First-principles data

Calculations on Bi2NiAlO6 in P4/mmm with SevenNet-l3i5 (machine-learned potential) yield a lowest optical phonon frequency at Γ (imaginary shown as negative) of -192.8 cm^-1.
Calculations on YC2 in P6/mmm with DFT-PBE yield a lowest optical phonon frequency at Γ (imaginary shown as negative) of -451.3 cm^-1.
Calculations on Ge3W5 in P63/mcm with PET-OMat-S (machine-learned potential) yield a lowest optical phonon frequency at Γ (imaginary shown as negative) of 45.81 cm^-1.
Calculations on CaCd2Sb2 in P-3m1 with DFT-PBE yield a lowest optical phonon frequency at Γ (imaginary shown as negative) of 45.91 cm^-1.
Calculations on Na2MgZnAs2 in P-4m2 (+1% biaxial strain in the (001) plane) with DFT-PBEsol yield a lowest optical phonon frequency at Γ (imaginary shown as negative) of 96.78 cm^-1.
Calculations on PtS2 in P-3m1 with PBE+D3(BJ) yield a lowest optical phonon frequency at Γ (imaginary shown as negative) of 293.6 cm^-1.
With PET-OMAD-S+D3(BJ) (machine-learned potential), we obtain for Al2CaS4 in Fd-3m a lowest optical phonon frequency at Γ (imaginary shown as negative) of 119.5 cm^-1.
Calculations on Ru6Rh7Co in P3m1 with MACE-MPA-0 (machine-learned potential) yield a lowest optical phonon frequency at Γ (imaginary shown as negative) of 34.14 cm^-1.
With SevenNet-l3i5 (machine-learned potential), we obtain for CsF6KSn in P3m1 a lowest optical phonon frequency at Γ (imaginary shown as negative) of -30.92 cm^-1.
With MACE-MPA-0 (machine-learned potential), we obtain for GeO8Si2Ti in Immm a lowest optical phonon frequency at Γ (imaginary shown as negative) of 150.8 cm^-1.
With DFT-PBE, we obtain for wurtzite AsB a lowest optical phonon frequency at Γ (imaginary shown as negative) of 132.7 cm^-1 and an average electronic part of the relative permittivity of 9.684.
With AM05, we obtain for PtLiSi in F-43m (+1% biaxial strain in the (001) plane) a lowest optical phonon frequency at Γ (imaginary shown as negative) of 258.6 cm^-1.
Calculations on O6Sr2TiZr in Pmna with SevenNet-l3i5 (machine-learned potential) yield a lowest optical phonon frequency at Γ (imaginary shown as negative) of -229.2 cm^-1.
Calculations on BiLiO3 in R-3 with PBE+D3 yield a lowest optical phonon frequency at Γ (imaginary shown as negative) of 88.87 cm^-1.
Calculations on AsGaIn2Sb2 in Imm2 (+2.4% biaxial strain in the (010) plane) with PET-OMat-S (machine-learned potential) yield a lowest optical phonon frequency at Γ (imaginary shown as negative) of 43.82 cm^-1.
With DFT (LDA), we obtain for CuH2KO2 in C2 a lowest optical phonon frequency at Γ (imaginary shown as negative) of -56.86 cm^-1.
Calculations on C2N3Nb4Ta in P-6m2 with MACE-MPA-0 (machine-learned potential) yield a lowest optical phonon frequency at Γ (imaginary shown as negative) of 65.26 cm^-1.
Calculations on Al2AsP in R3m with DFT-PBEsol yield a lowest optical phonon frequency at Γ (imaginary shown as negative) of 85.23 cm^-1 and an average electronic part of the relative permittivity of 8.903.
With DFT-PBEsol, we obtain for SbSe3 in P4/mmm a lowest optical phonon frequency at Γ (imaginary shown as negative) of 39.41 cm^-1.
With CHGNet 0.3.0 (machine-learned potential), we obtain for Na2O6OsTa in R-3 a lowest optical phonon frequency at Γ (imaginary shown as negative) of 61.56 cm^-1.
Calculations on AlAs6Ga7P2 in R3 with PET-OMat-S+D3(BJ) (machine-learned potential) yield a lowest optical phonon frequency at Γ (imaginary shown as negative) of 70.29 cm^-1.
Calculations on InTe in P-6m2 with PBE+D3(BJ) yield a lowest optical phonon frequency at Γ (imaginary shown as negative) of 17.17 cm^-1.
Calculations on 3R-CuInO2 with DFT-r2SCAN yield a lowest optical phonon frequency at Γ (imaginary shown as negative) of 121.8 cm^-1.
Calculations on GaInLa2N8Sc4 in Cmmm with SevenNet-0 (machine-learned potential) yield a lowest optical phonon frequency at Γ (imaginary shown as negative) of -102.8 cm^-1.
Calculations on CdGa2O4 in I-4 with DFT-PBEsol yield a lowest optical phonon frequency at Γ (imaginary shown as negative) of 102.7 cm^-1.
With DFT-PBEsol, we obtain for HfN3Zr2 in P-3m1 a lowest optical phonon frequency at Γ (imaginary shown as negative) of 124.4 cm^-1.
With MACE-MPA-0 (machine-learned potential), we obtain for Ni2PI in R-3m (remark: doubtful: it relaxed to a cell whose proportions differ from the given one's by over 8%) a lowest optical phonon frequency at Γ (imaginary shown as negative) of -46.95 cm^-1.
With rigid-ion Morse (force field), we obtain for CaO6Zn5 in P31m a lowest optical phonon frequency at Γ (imaginary shown as negative) of 110.2 cm^-1.
With MEAM (force field), we obtain for L10 FePd (at 7.5 GPa) a lowest optical phonon frequency at Γ (imaginary shown as negative) of 142.6 cm^-1.
With CHGNet 0.3.0 (machine-learned potential), we obtain for SrCaO2 in R-3m (at 4 GPa) a lowest optical phonon frequency at Γ (imaginary shown as negative) of 124.8 cm^-1.
Calculations on delta′-NNb (+2% uniaxial strain along [0001]) with DFT-PBE yield a lowest optical phonon frequency at Γ (imaginary shown as negative) of 166.8 cm^-1.
Calculations on YGa3N4 in Cmmm with DFT-PBE yield a lowest optical phonon frequency at Γ (imaginary shown as negative) of -240.1 cm^-1.